Computed values

According to DFT-PBEsol, a (001) thin film of CaF4Mg (about 8 Å thick, orientation given in the ordered crystal's axes, with hydrogen in place of the outermost fluorine) has a height between the outermost atoms of 7.034 Å and a distance from a replaced site to the nearest atom of the rest of the film of 1.863 Å.
According to DFT-r2SCAN, a neutral vacancy on the S sublattice (site 3 of 5) in a sheet of Hf2S5SeTi (27-atom simulation cell) has a height between the outermost atoms of 3.130 Å, a mean outward shift of the defect site's first shell of neighbours of 0.321 Å and a largest shift of a host atom of 0.327 Å.
At the DFT-r2SCAN level, a neutral vacancy on the Cl sublattice in a sheet of AgBrCl (36-atom simulation cell) shows a height between the outermost atoms of 3.370 Å, a mean outward shift of the defect site's first shell of neighbours of 0.294 Å and a largest shift of a host atom of 0.415 Å.
According to DFT-r2SCAN, a neutral Sb-on-Te antisite defect (site 1 of 5) in a sheet of Bi2SSb2Te5 (20-atom simulation cell) has a height between the outermost atoms of 7.456 Å, a mean outward shift of the defect site's first shell of neighbours of -0.159 Å and a largest shift of a host atom of 0.514 Å.
At the DFT-PBEsol level, I-site Te in a sheet of ClI2InPb (x_Te = 8.33%) shows a height between the outermost atoms of 6.025 Å, a mean distance from the doped site to its 3 nearest neighbours of 3.058 Å and a change in area per atom of -0.357 %.
According to DFT-PBEsol, a (100) thin film of F6K2NaSc (roughly 12 Å in thickness, outermost F sites occupied by H) has a height between the outermost atoms of 11.26 Å and a distance from a replaced site to the nearest atom of the rest of the film of 1.904 Å.
At the DFT-r2SCAN level, a neutral Sb-on-Se antisite (site 1 of 4) in a sheet of InSb5Se4Te5 (30-atom cell) shows a height between the outermost atoms of 7.378 Å, a mean outward shift of the defect site's first shell of neighbours of -0.063 Å and a largest shift of a host atom of 0.304 Å.
According to DFT-r2SCAN, Bi substituting for Se (next to 1 Sn and 2 Ta) in a sheet of TaSnSSe3 (4.17% Bi) has a height between the outermost atoms of 3.761 Å, a mean distance from the doped site to its 3 nearest neighbours of 2.974 Å and a change in area per atom of 1.323 %.